Calculations on perovskite sodium uranate(V) with r2SCAN+U yield a calculated direct gap E_g^dir of 2.44 eV and a calculated band gap in the presence of spin-orbit coupling of 2.03 eV.

With r2SCAN+U, we obtain for Ta₂MoO₆ (#162) a calculated direct gap E_g^dir of 0.60 eV and a calculated band gap in the presence of spin-orbit coupling of 0.24 eV.

Calculations on Sr₂Sc₂O₅ (#12) with r2SCAN yield a calculated direct gap E_g^dir of 4.39 eV.

With r2SCAN+rVV10, we obtain for Ca6ZrSe8 (Fm-3m) a calculated direct gap E_g^dir of 1.99 eV.

Calculations on SrNi2(PO4)2·2H2O (C2/m) with r2SCAN+U yield a calculated direct gap E_g^dir of 4.25 eV.

Calculations on Cu2HgSiTe2Se2 (Fmm2) with r2SCAN+rVV10 yield a calculated direct gap E_g^dir of 0.28 eV and a calculated band gap in the presence of spin-orbit coupling of 0.00 eV.